First-principles data

With rSCAN, we obtain for ordered In$_{0.5}$Ga$_{0.5}$P (#156) (-1.5% uniaxial strain parallel to [1$\bar{1}$00]) a calculated band gap E$_{g}$ of 1.00 eV. As measured, unstrained In0.5Ga0.5P (alloy, F-43m) has a band gap of 1.9 eV (298 K, direct, random alloy (disordered Ga/In)). With PBEsol, we obtain for TaTl$_{2}$KO$_{4}$ (#8) a calculated band gap E$_{g}$ of 2.89 eV. With HSE06, we obtain for BaSrAg2As2 (P-3m1) a calculated band gap E$_{g}$ of 0.47 eV. With PBEsol+DMFT, we obtain for Al$_{5}$WTi$_{2}$ (#47) a calculated band gap E$_{g}$ of 0.00 eV. Calculations on Mg2LaS3 (P-3m1) with HSE06 yield a calculated band gap E$_{g}$ of 0.00 eV. Calculations on ZnO (R3m) (+4.5% uniaxial strain along [0001], other dimensions held) with HSE06 yield a calculated band gap E$_{g}$ of 2.28 eV. Experimentally, unstrained ZnO (phase not stated) has a band gap of 3.37 eV (bulk literature value). Calculations on Be$_{2}$PN$_{3}$ (#36) (at p = 2.5 GPa) with r2SCAN yield a calculated band gap E$_{g}$ of 5.53 eV. With AM05, we obtain for HgMg$_{4}$S$_{2}$Se$_{3}$ (#160) a calculated band gap E$_{g}$ of 0.97 eV. Calculations on Hg4S2SeTe (Amm2) with LDA yield a calculated band gap E$_{g}$ of 0.00 eV. With optB86b-vdW, we obtain for InAlSb2 (P3m1) a calculated band gap E$_{g}$ of 0.31 eV. Calculations on ScGe$_{2}$TaO$_{6}$ (#38) with r2SCAN yield a calculated band gap E$_{g}$ of 3.35 eV. With LDA, we obtain for V$_{5}$NbHf$_{2}$S$_{12}$ (#1) (+1.2% (001) biaxial strain) a calculated band gap E$_{g}$ of 0.42 eV. Calculations on CuI (#12) with SCAN0 yield a calculated band gap E$_{g}$ of 3.87 eV. As measured, CuI (zincblende, F-43m) has a band gap of 3.12 eV (4 K, exciton absorption series). With HSE06, we obtain for ordered Mg$_{0.5}$Zn$_{0.5}$O (#129) (periodic 2/2 multilayer) a calculated band gap E$_{g}$ of 3.82 eV. As measured, Mg0.5Zn0.5O (alloy) has a band gap of 4.5 eV (film). With HSE06, we obtain for Ga4Al3NAs6 (R3m) (on the lattice of Ga4Al3NP6) a calculated band gap E$_{g}$ of 0.62 eV. With HSE06, we obtain for antifluorite Ca$_{2}$Si a calculated band gap E$_{g}$ of 1.04 eV. Measurements on Ca2Si (Pnma) find a band gap of 0.9 eV (298 K, from conductivity slope or optical absorption edge, not stated which). Calculations on Sn$_{2}$AgNi$_{5}$ (#38) with HISS yield a calculated band gap E$_{g}$ of 0.00 eV. Calculations on ordered TiIn$_{0.5}$Al$_{0.5}$ (#123) with HSE06 yield a calculated band gap E$_{g}$ of 0.00 eV. With r2SCAN, we obtain for MgCs$_{2}$I$_{2}$Cl$_{2}$ (#139) ([100] axis strained by -2.25%, remaining dimensions unchanged) a calculated band gap E$_{g}$ of 4.08 eV. Calculations on GaIn$_{2}$Lu$_{2}$N$_{5}$ (#166) with OFR2 yield a calculated band gap E$_{g}$ of 1.17 eV. Calculations on BiSbO3 (Pna21) (+3% uniaxial strain along [100]) with HSE06 yield a calculated band gap E$_{g}$ of 3.37 eV. Calculations on Li$_{6}$NBr$_{3}$ (#164) with PBEsol+D3 yield a calculated band gap E$_{g}$ of 1.92 eV. With B3LYP, we obtain for PbPtYLi (#216) (lattice parameters set to LiYPtSn values) a calculated band gap E$_{g}$ of 1.40 eV. With LDA+U, we obtain for AgCuB$_{2}$S$_{2}$Se$_{2}$ (#5) a calculated band gap E$_{g}$ of 1.71 eV.